Simulation summary

An O atom (bonded to 1 Ga and 2 Zn; 3.58 Å from the defect) at interstitial H (charge +1; as a hydroxyl; nearest metals Ga at 2.4 Å, In at 2.6 Å, In at 2.8 Å, Zn at 2.9 Å and Ga at 3.1 Å) in a-InGaZnO$_4$ (cooling rate 270 K/ps) was studied in r2SCAN (remark: not checked against measurements; a learned potential made the glass; without the cell's charged background, about 0.2 eV higher per unit of positive charge; with the core hole its sign may differ), where its initial-state O 1s binding energy relative to the average for oxygen in the defect-free film equals -0.50 eV and its O 1s BE shift (initial state only, same atom, defective minus pristine) equals 0.03 eV.
BaAu$_5$ [P6/mmm, hexagonal] (r2SCAN structure) was studied in r²SCAN + SOC, where its ⟨v$_F$⟩ equals 7.31 ×10⁵ m/s.
Within ωB97M-V/SMD//B3LYP-D4, the aqueous cleavage of the Si-Si bond of SiH2(OH)-Si(SiH3)2GeH3 (a cluster model of SiGe) by HF2⁻ (3 further explicit waters, etchant at 1 mol/L, associative path) (remark: this method missed its lab check) is found to have an E$_{elec}$(RC) rel. to isolated reactants of -39.8 kJ mol⁻¹, an electronic energy of formation of the first intermediate (adduct) from the isolated reactants of -8.3 kJ mol⁻¹, an electronic energy of the second transition state relative to the separated reactants (Si-F forms, Si-O breaks and H transfer) of 11.5 kJ/mol, an electronic energy of the second reaction intermediate (adduct) measured from the reactants at infinite separation of -53.8 kJ mol⁻¹, an electronic energy of the third transition state relative to the separated reactants (Si-Si breaks and H transfer) of -4.5 kJ/mol and an electronic energy of the third intermediate relative to the separated reactants (with the bond broken and a new group on the center) of -47.5 kJ/mol.
An F atom (in C5H2F5O2; bonded to C; one of 4 alike) of reacted hexafluoroacetylacetone (enol) (split into C5H2F5O2 (on Ti) and F (on Ti)) on bare TiN(100) (coverage 0.86 per nm²) was studied in r²SCAN ΔSCF on r²SCAN+rVV10 geometries (remark: its lab check passed, but had no case like this; other products may be lower), where its binding energy E$_b$ of the fluorine 1s level with respect to the Fermi energy after calibration to one experimental line equals 689.02 eV.
SiO$_2$ [P3$_1$21, trigonal] (α-quartz structure, in shear on (10-11) along [-12-10], other stresses relaxed) was studied in r2SCAN (remark: the indices depend on the axes' setting, which may be turned 180° about c from the usual one), where its frequency of the softest zone-centre optical mode under 33.2% shear strain (negative values denote imaginary modes) equals 3.60 THz.
Within RPBE//rev-vdW-DF2, the reaction Ni(cyclo[C(CHCH3)CHCHCHCH])(EtCp)* → Ni(EtCp)* + cyclo[C(CHCH3)CHCHCHCH]* on Ni(111) (remark: this method puts whole depositions too far uphill) is found to have a surface reaction energy ΔE, each adsorbate in its own cell of -1.31 eV.
The O interstitial in ZrSi [Cmcm, orthorhombic] was studied in RPBE + defect scattering theory (remark: not checked against measurements), where its Δρ$_0$,avg/c in the dilute limit equals 22.4 μΩ cm per at.%.
The reaction Hf(NMe2)4 → C8H23HfN4* + H* (by C-H scission; Hf(NMe2)4 = tetrakis(dimethylamido)hafnium) at a full inhibitor layer of (dimethylamino)trimethylsilane (bound by SiMe3(NMe2) → SiC5H14N* + ½ H2; 2.0 per nm²), less one molecule per cell, on W(110) (clean surface) (1.48 nm² cell) was studied in r²SCAN+rVV10 (remark: not checked against measurements), where its energy of the adsorbed products relative to the separated reactants equals -2.85 eV.
the gas-phase dissociation Ta(OH)3⁻ → Ta(OH)2 + OH⁻ was studied in ωB97M-V//ωB97X-D3(BJ) (remark: not checked against measurements; a ground state's spin is unsure; the ion is at best metastable), where its energy change on dissociation at 0 K equals 3.41 eV.
An O atom (bonded to C and Si; O-C 1.41 Å, O-Si 1.68 Å) of intact adsorbed Si(OEt)4 on am-HfO$_2$ with a surface OH concentration of 6.7 per nm² (coverage 0.84 per nm²) was studied in HSE06 ΔSCF on r²SCAN+rVV10 geometries (remark: not checked against measurements; one small patch, and a learned potential made the glass; a bond of the surface opens), where its shift in oxygen 1s binding energy from that of oxygen bonded to carbon and silicon in tetraethoxysilane vapour equals -1.09 eV.
Li$_2$RhGa [F$\bar{4}$3m, cubic] was studied in RPBE (remark: not checked against measurements), where its ρλ at constant λ equals 9.99 ×10⁻¹⁶ Ω m².
the gas-phase dissociation LaCl2(OiPr)⁻ → LaCl(OiPr) + Cl⁻ was studied in ωB97M-V//ωB97X-D3(BJ) (remark: not checked against measurements), where its energy change on dissociation at 0 K equals 2.72 eV.